Computed values

The reaction O-H* + MoCl5 → O-MoCl4* + HCl at a full inhibitor layer of butylsilane (bound by SiH3(nBu) + H* → SiC4H11* + H2; 2.7 per nm²) on a-Al₂O₃ slab with 7.2 surface OH per nm² (A = 1.11 nm², P = 10 Pa) was studied in transition-state theory on HSE06-D3(BJ)//r2SCAN+rVV10 (remark: not checked against measurements; an unconfirmed saddle; one patch of a glass that a learned potential made; the slab has a lower form; with estimated vibrations), where its log10 of the rate constant of the reaction from the adsorbed state in s⁻¹ (400 °C) equals 2.7.
NH₃* → NH₂* + H* on EtCp-precovered Ru(0001) (1.9 EtCp/nm²) (surface cell area 1.59 nm²) was studied in optB88-vdW//rev-vdW-DF2 (remark: not checked against measurements), where its reaction energy (each species adsorbed separately) equals -0.28 eV.
Within PBEsol, an ordered alloy with B on 1 of 8 Si sites in Si in No. 227 (electrically neutral P-43m cell of Si₇B, shear loading along [11-2] on (111), fully relaxed apart from the imposed shear) is found to have a true shear stress (at 1.4% shear strain) of 0.45 GPa, a true shear stress (at 3.5% shear strain) of 1.11 GPa, a true shear stress (at 7% shear strain) of 2.43 GPa, a true shear stress (at 10.5% shear strain) of 3.80 GPa, a true shear stress (at 14% shear strain) of 5.12 GPa and a true shear stress (at 17.5% shear strain) of 6.04 GPa.
Within rev-vdW-DF2, an ordered monolayer of the alkyne C14H26 (R-C≡CH → RCC* + ½ H2, R = dodecyl) on bare Cu(111) (4.55 molecules per nm², 1 per cell) (remark: this kind of calculation missed its lab check) is found to have a monolayer thickness (from the uncoated surface's top atom to the molecules', not counting H) of 14.1 Å.
gaseous MoOCl(NEt2) (name: chloro(diethylamido)oxomolybdenum) was studied in ωB97M-V//ωB97X-D3(BJ) (remark: not checked against measurements; a ground state's spin is unsure; spin-contaminated), where its vertical ionization energy equals 7.92 eV.
the product complex for the gas-phase ligand-exchange reaction Zn(C₂H₅)₂ + AlH₃ → ZnH(C₂H₅) + AlH₂(C₂H₅) (in the singlet electronic state) was studied in ωB97X-D3(BJ), where its Zn-C distance (bond that the reaction breaks) equals 3.54 Å, its Zn-C Mayer bond order (bond that the reaction breaks) equals 0.00, its Al-H distance (bond that the reaction breaks) equals 1.74 Å, its Al-H Mayer bond order (bond that the reaction breaks) equals 0.47, its Zn-H distance (bond that the reaction forms) equals 1.75 Å and its Zn-H Mayer bond order (bond that the reaction forms) equals 0.48.
The reaction 1/2 Cl2(g) → Cl(surface) on Cl-covered Ag(111) at a coverage of 4.6 Cl atoms/nm², starting from the clean surface (0.86 nm² surface cell) was studied in r2SCAN+rVV10 (remark: this method missed its lab check), where its mean reaction energy (from zero up to this coverage) equals -2.03 eV and its mean reaction energy (from 3.5 per nm² up to this coverage) equals -2.01 eV.
MoO2Br2 adsorbed on a full inhibitor layer of acetic acid (bound by AcOH → C2H3O* + O* + ½ H2; 3.9 per nm²), less one molecule per cell, on clean molybdenum (110) surface (1.54 nm² supercell) was studied in rev-vdW-DF2//r2SCAN+rVV10 (remark: not checked against measurements), where its molecular adsorption energy (negative if bound) equals -2.64 eV.
An oxygen-site vacancy next to substitutional tin on the hafnium site (VO–SnHf) in monoclinic HfO₂ (charge -1, spin 1/2, on the O site with 3 Hf at a mean 2.08 Å, about C1 symmetry, nucleus: Hf with 6 O at 2.03 to 2.19 Å, 3.4 Å from the atom with the most spin) was studied in PBEsol on HSE06 geometries, where its net spin on the atom (in its Voronoi cell) equals 0.099 electrons.
the gas-phase ion-pair formation e⁻ + HfCl4(NMe3) → HfCl4⁻ + NMe3⁺ + e⁻ was studied in PBE0-D3(BJ)//ωB97X-D3(BJ) (remark: not checked against measurements), where its thermochemical threshold energy at 0 K equals 7.46 eV.
the gas-phase reaction MoCl5 + Si(OH)(CH3)(OSiH3)2 → Mo(OSi(CH3)(OSiH3)2)Cl4 + HCl (second reactant: a molecular model of a silanol beside a methyl; surface modeled: a low-k organosilicate) was studied in transition-state theory with Eckart tunneling on ωB97M-V//ωB97X-D3(BJ) (remark: not checked against measurements; overstated, as the saddle lies below the reactants), where its log10 of the rate constant in cm³ molecule⁻¹ s⁻¹ (100 °C, high-pressure limit) equals -16.3, its log10 of the rate constant in cm³ molecule⁻¹ s⁻¹ (200 °C, high-pressure limit) equals -16.5, its log10 of the rate constant in cm³ molecule⁻¹ s⁻¹ (300 °C, high-pressure limit) equals -16.6 and its log10 of the rate constant in cm³ molecule⁻¹ s⁻¹ (400 °C, high-pressure limit) equals -16.6.
An H atom (neighbours In at 1.80 Å (which has 4 O), In at 2.03 Å (5 O); nearest O at 2.64 and 2.76 Å) at an O vacancy holding one H (charge -1; as H on metal; the missing O was bonded to 2 In and 1 Zn; nearest metals In at 1.9 Å, Zn at 2.1 Å, In at 2.2 Å, In at 3.2 Å and Zn at 3.6 Å) in a-In-Zn-O (cation ratio In:Zn = 1:1) was studied in HSE06 on r2SCAN geometries (remark: such values missed their lab check, which had only other elements; a learned potential made the glass; the structure isn't a minimum in HSE06; it may ionize in a larger cell; metals trap two of the electrons, and in HSE06 such forms are almost never as stable as charge +1), where its quadrupole coupling C_Q of ²H equals 0.075 MHz and its field-gradient asymmetry η equals 0.03.
Within r2SCAN, nitrogen incorporated in place of oxygen in an amorphous Ga-Zn-O network (Ga-to-Zn ratio of 1 to 2) (O site originally coordinated by Ga (1.87 Å) and three Zn (1.99, 2.20 and 2.21 Å)) (remark: a learned potential made the glass; not checked against measurements, and a related check on crystals missed; one site in one model) is found to have a transition level above valence band (+1/-1) of 0.11 eV.
The reaction Ni* + NH3(g) → Ni(NH3)* at a top Ni atom (originally bonded to 5 Cl) on NiCl₂ (10-14) (1.44 nm² surface cell) was studied in rev-vdW-DF2//r2SCAN+rVV10 (remark: not checked against measurements), where its reaction energy of the ligand's uptake equals -1.14 eV.
a substitutional Ga impurity at a lattice site 4.6 Å beneath the (111) surface of Pt was studied in rev-vdW-DF2 (remark: this method missed its lab check on pure metals), where its substitution energy (Ga taken from gaseous GaH3 minus 3/2 H2, Pt returned to solid Pt) equals -3.16 eV.
dissociative electron ionisation of isolated Nb(O)H₃ to Nb(O)H₂⁺ + H + 2e⁻ (cation rearranged) was studied in CCSD(T)//ωB97X-D3(BJ) (remark: not checked against measurements; some of this molecule's thresholds have a large triples correction; a ground state's spin is unsure), where its thermochemical threshold energy at 0 K equals 10.85 eV.